Within HSE06, K2Ni3Se4 (Fmmm) is found to have a calculated Eg of 1.61 eV. RbBaNiO3 (P21/m) was studied in r2SCAN+U, where its calculated Eg equals 1.79 eV. RbNaP2O6 (P1) was studied in r2SCAN, where its calculated Eg equals 6.06 eV. defect chalcopyrite mercury gallium telluride (I-4) was studied in HSEsol, where its calculated Eg equals 1.51 eV. K2AuBi (Cmcm) was studied in r2SCAN+rVV10, where its calculated Eg equals 1.22 eV. Within PBE, MoAl3 (C2/m) is found to have a calculated Eg of 0.00 eV. Experimentally, MoAl3 (phase not stated) has a band gap of 0 eV (metallic, no gap). Within HSE06, ruthenium diselenide (P21/m) is found to have a calculated Eg of 0.88 eV. Experiment gives RuSe2 (Pa-3) a band gap of 0.9 eV. Within GW (G0W0 from HSE06), KSbO3 (Fd-3m) is found to have a calculated Eg of 4.49 eV. Within HSE06, RbPd2F5 (Imma) is found to have a calculated Eg of 2.54 eV. Within HSE06, alpha-NaFeO2-type SrHfN2 (R-3m) is found to have a calculated Eg of 1.18 eV. Within evGW0, bismuth niobate (I41/a) is found to have a calculated Eg of 4.35 eV. In the lab, BiNbO4 (phase not stated) shows a band gap of 3.5 eV. La2Bi (I4/mmm) was studied in r2SCAN+rVV10, where its calculated Eg equals 0.00 eV. Within HSE06, Fe(OH)2F (Cc) is found to have a calculated Eg of 4.06 eV. Within HSE06, HgB2S4 (P21/c) is found to have a calculated Eg of 3.03 eV. W3Ni3BP2 (P-6) was studied in r2SCAN, where its calculated Eg equals 0.00 eV. Within HSE06, BaP2O3N2 (Pmn21) is found to have a calculated Eg of 6.24 eV. K2CoVO4(OH) (Ama2) was studied in r2SCAN+U, where its calculated Eg equals 3.04 eV. Within r2SCAN, palladium(II) oxychloride (I41/amd) is found to have a calculated Eg of 1.04 eV. Within an optimally tuned hybrid, potassium dititanate (C2/m) is found to have a calculated Eg of 6.05 eV. Within r2SCAN+rVV10, CaGa2Sb2O7 (R32) is found to have a calculated Eg of 3.47 eV. Ba3BiO3Br3 (Pnma) was studied in r2SCAN+rVV10, where its calculated Eg equals 4.14 eV. RbFe2P2 (I4/mmm) was studied in HSE06, where its calculated Eg equals 0.00 eV. Li3Sc3Te2O12 (R3) was studied in r2SCAN+rVV10, where its calculated Eg equals 3.82 eV. InGaSe2 (Pm) was studied in DD-r2SCANH with spin-orbit coupling, where its calculated Eg equals 1.63 eV.